DFT results

When an O atom (bonded to 1 In and 3 Zn; 2.70 Å from the defect) at an O vacancy with one H 3.9 Å away (charge -1; as H on metal; the missing O was bonded to 1 In and 3 Zn; the metals nearest to the vacant site are In at 1.7 Å, Zn at 1.8 Å, In at 2.4 Å, In at 2.5 Å and Zn at 3.2 Å) in amorphous In-Zn oxide (In:Zn = 1:2) is calculated with DFT-r2SCAN (remark: not checked against measurements; a learned potential made the glass; it may ionize in a larger cell; metals trap two of the electrons, and in HSE06 such forms are almost never as stable as charge +1; includes a lasting rearrangement of the glass; without the cell's charged background, about 0.2 eV higher per unit of positive charge; with the core hole its sign may differ), the O 1s BE shift (initial state only) vs. mean O BE of the defect-free film is -0.03 eV and the ΔE_B(O 1s, initial state) with respect to the same site in the defect-free cell is -0.29 eV.
We ran DFT-r2SCAN on an O atom (bonded to 3 Ga; 3.04 Å from the defect) at interstitial H (charge -1; as a hydroxyl; nearest metals Ga at 2.3 Å, Ga at 2.6 Å, Ga at 2.7 Å, Zn at 3.0 Å and Ga at 3.2 Å) in amorphous oxide of Ga and Zn in the atomic ratio 5:1 (remark: not checked against measurements; a learned potential made the glass; metals trap two of the electrons; includes a lasting rearrangement of the glass; without the cell's charged background, about 0.2 eV higher per unit of positive charge; with the core hole its sign may differ) and found that its O 1s BE shift (initial state only) vs. mean O BE of the defect-free film is -0.24 eV and its ΔE_B(O 1s, initial state) with respect to the same site in the defect-free cell is 0.06 eV.
We ran DFT-r2SCAN on an O atom (bonded to 1 In and 2 Ga; 3.13 Å from the defect) at an O vacancy (charge 0; the missing O was bonded to 2 In and 1 Ga; nearest metals In at 1.9 Å, In at 2.1 Å, Ga at 2.2 Å, In at 3.6 Å and In at 3.6 Å) in amorphous oxide of In and Ga in the atomic ratio 2:1 (remark: not checked against measurements; a learned potential made the glass; it may ionize in a larger cell; with the core hole its sign may differ) and found that its O 1s BE shift (initial state only) vs. mean O BE of the defect-free film is 0.57 eV and its ΔE_B(O 1s, initial state) with respect to the same site in the defect-free cell is 0.14 eV.
We ran DFT-r2SCAN on an O atom (bonded to 2 Ga and 1 Zn; 3.12 Å from the defect) at interstitial H (charge +1; as a hydroxyl; nearest metals Ga at 2.4 Å, In at 2.8 Å, Ga at 2.8 Å, Ga at 3.0 Å and In at 3.1 Å) in amorphous In-Ga-Zn oxide (In:Ga:Zn = 1:4:1) (remark: not checked against measurements; a learned potential made the glass; without the cell's charged background, about 0.2 eV higher per unit of positive charge; with the core hole its sign may differ) and found that its O 1s BE shift (initial state only) vs. mean O BE of the defect-free film is 0.50 eV and its ΔE_B(O 1s, initial state) with respect to the same site in the defect-free cell is 0.17 eV.
When an O atom (bonded to 1 In, 1 Ga and 1 Zn; 3.33 Å from the defect) at an O vacancy holding one H (charge -1; as H on metal; the missing O was bonded to 1 Ga and 2 Zn; nearest metals Zn at 1.6 Å, Ga at 1.7 Å, Zn at 2.1 Å, Zn at 3.2 Å and Ga at 3.3 Å) in amorphous In-Ga-Zn oxide (In:Ga:Zn = 1:1:2) is calculated with DFT-r2SCAN (remark: not checked against measurements; a learned potential made the glass; it may ionize in a larger cell; metals trap two of the electrons, and in HSE06 such forms are almost never as stable as charge +1; without the cell's charged background, about 0.2 eV higher per unit of positive charge; with the core hole its sign may differ), the O 1s BE shift (initial state only) vs. mean O BE of the defect-free film is -0.14 eV and the ΔE_B(O 1s, initial state) with respect to the same site in the defect-free cell is -0.09 eV.
When an O atom (bonded to 3 Ga; 3.23 Å from the defect) at interstitial H (charge -1; as a hydroxyl; nearest metals Ga at 2.6 Å, Ga at 2.6 Å, Ga at 2.7 Å, Ga at 2.8 Å and Ga at 3.0 Å) in amorphous oxide of In and Ga in the atomic ratio 1:5 is calculated with DFT-r2SCAN (remark: not checked against measurements; a learned potential made the glass; metals trap two of the electrons, and in HSE06 such forms are almost never as stable as charge +1; includes a lasting rearrangement of the glass; without the cell's charged background, about 0.2 eV higher per unit of positive charge; with the core hole its sign may differ), the O 1s BE shift (initial state only) vs. mean O BE of the defect-free film is 0.10 eV and the ΔE_B(O 1s, initial state) with respect to the same site in the defect-free cell is 0.13 eV.
When an O atom (bonded to 4 In; to 3 In without the defect; 2.72 Å from the defect) at an O vacancy (charge +2; the missing O was bonded to 4 In; nearest metals In at 2.3 Å, In at 2.5 Å, In at 2.5 Å, In at 2.7 Å and In at 3.7 Å) in a-In2O3 is calculated with DFT-r2SCAN (remark: not checked against measurements; a learned potential made the glass; without the cell's charged background, about 0.2 eV higher per unit of positive charge; with the core hole its sign may differ), the O 1s BE shift (initial state only) vs. mean O BE of the defect-free film is 0.14 eV and the ΔE_B(O 1s, initial state) with respect to the same site in the defect-free cell is 0.49 eV.
We ran DFT-r2SCAN on an O atom (bonded to 2 Ga and 2 Zn; 2.92 Å from the defect) at interstitial H (charge +1; as a hydroxyl; nearest metals Zn at 2.3 Å, Ga at 2.6 Å, Ga at 2.6 Å, Zn at 2.6 Å and Zn at 2.7 Å) in amorphous oxide of Ga and Zn in the atomic ratio 1:1 (remark: not checked against measurements; a learned potential made the glass; without the cell's charged background, about 0.2 eV higher per unit of positive charge; with the core hole its sign may differ) and found that its O 1s BE shift (initial state only) vs. mean O BE of the defect-free film is -0.03 eV and its ΔE_B(O 1s, initial state) with respect to the same site in the defect-free cell is 0.03 eV.
We ran DFT-r2SCAN on an O atom (bonded to 3 In; to 2 In and 1 Zn without the defect; 3.43 Å from the defect) at an O vacancy (charge +2; the missing O was bonded to 4 In; nearest metals In at 1.8 Å, In at 2.4 Å, In at 2.9 Å, In at 3.0 Å and Zn at 3.2 Å) in amorphous In-Zn oxide (In:Zn = 5:1) (remark: not checked against measurements; a learned potential made the glass; without the cell's charged background, about 0.2 eV higher per unit of positive charge; with the core hole its sign may differ) and found that its O 1s BE shift (initial state only) vs. mean O BE of the defect-free film is 0.30 eV and its ΔE_B(O 1s, initial state) with respect to the same site in the defect-free cell is 0.42 eV.
When an O atom (neighbours In at 2.14 Å (which has 5 O), In at 2.20 Å (6 O), In at 2.26 Å (6 O), In at 2.27 Å (5 O); 3.6 Å from the defect) at an O vacancy (charge +2; the missing O was bonded to 3 In; nearest metals In at 2.3 Å, In at 2.4 Å, In at 2.8 Å, In at 3.6 Å and In at 3.6 Å) in amorphous multicomponent oxide with In, Ga and Zn cations in a mole ratio of 4:1:1 is calculated with DFT-r2SCAN (remark: not checked against measurements; a learned potential made the glass; includes a lasting rearrangement of the glass; without the cell's charged background, about 0.2 eV higher per unit of positive charge; with the core hole its sign may differ), the O 1s BE shift (initial state only) vs. mean O BE of the defect-free film is 0.36 eV and the ΔE_B(O 1s, initial state) with respect to the same site in the defect-free cell is 0.61 eV.
When an O atom (bonded to 3 In and 1 Zn; 2.87 Å from the defect) at interstitial H (charge +1; as a hydroxyl; nearest metals Zn at 2.4 Å, In at 2.5 Å, Zn at 2.5 Å, In at 2.9 Å and Zn at 3.1 Å) in amorphous In-Zn oxide (In:Zn = 2:1) is calculated with DFT-r2SCAN (remark: not checked against measurements; a learned potential made the glass; without the cell's charged background, about 0.2 eV higher per unit of positive charge; with the core hole its sign may differ), the O 1s BE shift (initial state only) vs. mean O BE of the defect-free film is -0.65 eV and the ΔE_B(O 1s, initial state) with respect to the same site in the defect-free cell is -0.04 eV.
We ran DFT-r2SCAN on an O atom (bonded to 2 Ga and 1 Zn; 2.80 Å from the defect) at an O vacancy (charge +2; the missing O was bonded to 3 Ga and 1 Zn; nearest metals Ga at 2.4 Å, Ga at 2.4 Å, Ga at 2.5 Å, Zn at 2.7 Å and Zn at 3.0 Å) in amorphous oxide of Ga and Zn in the atomic ratio 2:1 (remark: not checked against measurements; a learned potential made the glass; includes a lasting rearrangement of the glass; without the cell's charged background, about 0.2 eV higher per unit of positive charge; with the core hole its sign may differ) and found that its O 1s BE shift (initial state only) vs. mean O BE of the defect-free film is 0.68 eV and its ΔE_B(O 1s, initial state) with respect to the same site in the defect-free cell is 0.72 eV.